Computed values

formula & space group & system & functional & remark & result \\
\hline
formation of HfSi(s), 4 HBr(g) and 4 HCl(g) from HfBr$_4$(g), SiCl$_4$(g) and 4 H$_2$(g) & - & - & r2SCAN+rVV10//rev-vdW-DF2 & this method missed its lab check, putting depositions too far uphill & electronic reaction energy 7.24 eV; reaction free energy with each gas at 1 bar (200 °C) 5.74 eV; reaction free energy with each gas at 1 bar (300 °C) 5.43 eV; reaction free energy with each gas at 1 bar (400 °C) 5.14 eV \\
reaction Cu(vtms)* → Cu* + vtms* on Al/Cu-terminated η2-CuAl(001) (axes b < c < a) & - & vtms: vinyltrimethylsilane, SiC5H12 & harmonic transition-state theory on rev-vdW-DF2 & this method missed its lab check on barriers; DFT didn't follow the whole path & log10 of the forward rate constant in s⁻¹ (200 °C) 7.9; log10 of the forward rate constant in s⁻¹ (300 °C) 8.7; log10 of the forward rate constant in s⁻¹ (400 °C) 9.2; log10 of the backward rate constant in s⁻¹ (300 °C, per site at unit coverages) 7.7 \\
amorphous oxide of Ga and Zn in the atomic ratio 1:1 & - & O atom (bonded to 1 Ga and 2 Zn; 3.85 Å from the defect) at an O vacancy holding two H (charge +2; as one H on metal and a hydroxyl; the missing O was bonded to 2 Ga and 1 Zn; nearest metals Zn at 1.7 Å, Ga at 1.8 Å, Ga at 3.0 Å, Ga at 3.1 Å and Ga at 3.6 Å) & LAK on r2SCAN geometries & such values missed their lab check; a learned potential made the glass; includes a lasting rearrangement of the glass & quadrupole coupling C_Q of ¹⁷O 4.54 MHz \\
rearranged form of amorphous Al2O3 with F & - & recoil ejection of F from the surface, kick along the outward normal to the F atom, which has 1 F-Al bond to the surface and is outermost, 1.11 nm² cell at 0 K, one trajectory after a recoil of 8.471 eV & r2SCAN molecular dynamics & a learned potential made the glass & magnetic moment within the F's atomic spheres (at 6 fs) 0.00 μB; magnetic moment within the F's atomic spheres (at 12.91 fs) 0.00 μB; magnetic moment within the F's atomic spheres (at 19.71 fs) 0.00 μB; magnetic moment within the F's atomic spheres (at 29.48 fs) 0.34 μB; magnetic moment within the F's atomic spheres (at 41.2 fs) 0.47 μB; magnetic moment within the F's atomic spheres (at 54.76 fs) 0.53 μB \\
anatase titania & I4$_1$/amd & Mn at the Ti position (Mn$_{\mathrm{Ti}}$), μ$_{tot}$(q = +1) = 2 μB, μ$_{tot}$(q = 0) = 3 μB & DD-r2SCAN & the same atoms are lower as another defect; the spin is unsure; may be a broken-symmetry spin state; such values missed their lab check & vertical emission energy if radiative (electron capture at charge +1) 1.69 eV \\
magnesia (MgO) & Fm-3m & N–N defect pair (N$_{\mathrm{O}}$–N$_{\mathrm{O}}$), charge state +3, C_2v symmetry & DFT (r2SCAN) & - & bond length N-N (at the defect) 1.192 Å; net spin moment 1 μB \\
amorphous oxide of Ga and Zn in the atomic ratio 1:2 & - & H atom (neighbours Zn at 1.58 Å (which has 3 O), Zn at 1.75 Å (3 O); nearest O at 2.56 and 2.75 Å) at interstitial H (charge -1; as H on metal; nearest metals Zn at 1.6 Å, Zn at 1.8 Å, Ga at 3.2 Å, Ga at 3.4 Å and Zn at 3.5 Å) & HSE06 on r2SCAN geometries & such values missed their lab check, which had only other elements; a learned potential made the glass; usually not the lowest form at this charge; includes a lasting rearrangement of the glass & quadrupole coupling C_Q of ²H 0.074 MHz; field-gradient asymmetry η 0.32 \\
reconstructed adsorbate-free β-Si$_3$N$_4$(0001) & - & one impact of a neutral 5 eV H atom, normal impact, in-plane distance from the aim point 1.78 Å for N (depth 0.8 Å) and 0.46 Å for Si (depth 1.9 Å), sample at 0 K, depths referenced to the topmost host atom, negative outward & r2SCAN molecular dynamics & one trajectory, not a mean & gain in potential energy (at 12.6 fs) 0.62 eV; gain in potential energy (at 14.8 fs) 0.25 eV; gain in potential energy (at 16.9 fs) 0.17 eV; gain in potential energy (at 19 fs) 0.22 eV; gain in potential energy (at 23.3 fs) 0.21 eV; gain in potential energy (at 25.4 fs) 0.19 eV \\
elemental silicon-I & - & N–Sn defect pair (N$_{\mathrm{i}}$–Sn$_{\mathrm{Si}}$), μ$_{tot}$(q = +1) = 0 μB, μ$_{tot}$(q = 0) = 1 μB & hybrid DFT (HSE06) & such barriers missed their lab check, and real ones can be far lower & Marcus capture barrier (electron capture at charge +1) 0.36 eV; classical capture barrier from the configuration-coordinate curves (hole capture at charge 0) 0.78 eV; Marcus capture barrier (hole capture at charge 0) 0.57 eV \\
(V_O + N) complex near the interface of an amorphous Al$_2$O$_3$ layer on ZnO(11-20) & - & 0.5 Å from interface 1 on the ZnO side & hybrid DFT (HSE06) & one site in one model; a metastable level; the defect moves or rebonds away from this site; includes a wider rearrangement of the stack; an unsure charge correction; its depth differs with its charge; this method missed its lab check & transition level above valence band of ZnO (+4/+3) 0.33 eV \\
wurtzite aluminium nitride & P6$_3$mc & Zr–Ge defect pair (Zr$_{\mathrm{Al}}$–Ge$_{\mathrm{Al}}$), ground-state configuration in each charge state & hybrid DFT (HSE06) & not checked against measurements & change in formation energy at a hydrostatic volume change of -1.5% (charge -1, Fermi level at the valence band top) 321 meV; change in formation energy at a hydrostatic volume change of +1.5% (charge -1, Fermi level at the valence band top) -316 meV; change in formation energy at -2% biaxial strain in the (001) plane (charge -1, Fermi level at the valence band top) 768 meV; change in formation energy at +2% biaxial strain in the (001) plane (charge -1, Fermi level at the valence band top) -801 meV; change in formation energy at -1% strain under uniaxial stress along [100] in the most favourable orientation (charge -1, Fermi level at the valence band top) 138 meV; change in formation energy at +1% strain under uniaxial stress along [100] in the most favourable orientation (charge -1, Fermi level at the valence band top) -148 meV \\
single W adatom on the Ru_0.75Au_0.25 top layer of Ru(0001) & - & - & transition-state theory on PBEsol with r2SCAN+rVV10's prefactor & not checked against measurements; the added element's arrangement is assumed & rate per path of hopping in the easiest direction (25 °C) 1.7e-23 s⁻¹; rate per path of hopping in the easiest direction (100 °C) 2e-16 s⁻¹; rate per path of hopping in the easiest direction (250 °C) 2.2e-08 s⁻¹; rate per path of hopping in the easiest direction (400 °C) 0.00065 s⁻¹ \\
Mg_B–V_N complex in free-standing monolayer h-BN & - & - & dielectric-dependent range-separated hybrid r2SCAN & - & most stable charge with Fermi level in mid gap 0.00 e; highest stable charge 1 e; lowest stable charge -1 e \\
amorphous oxide of In and Ga in the atomic ratio 2:1 & - & In atom (bonded to 5 O at 2.06 to 2.22 Å), pristine, quenched model 5 & r2SCAN with semicore states & such values missed their lab check, which had only other elements; a learned potential made the glass & quadrupole coupling C_Q of ¹¹⁵In 173 MHz \\
carbon-doped c-BN (F-43m) (C on 6.25% of N sites, 5.3×10²¹ C atoms per cm³) & - & periodic charge-neutral doping, pristine r2SCAN lattice constants, SOC not included & DFT (r2SCAN) & not checked against measurements & Fermi level below the valence band edge (undoped host with as many holes in rigid bands) 0.505 eV; density of states at the Fermi level (undoped host with as many holes in rigid bands) 1.6e+22 per eV per cm³ \\
reaction TiI4(g) + Si3H8(g) → TiSi2(s) + SiI4(g) + 4 H2(g) & - & - & RPBE//rev-vdW-DF2 & this method missed its lab check, putting depositions too far uphill & electronic reaction energy 0.28 eV; reaction free energy with each gas at 1 bar (200 °C) -1.10 eV; reaction free energy with each gas at 1 bar (300 °C) -1.36 eV; reaction free energy with each gas at 1 bar (400 °C) -1.62 eV \\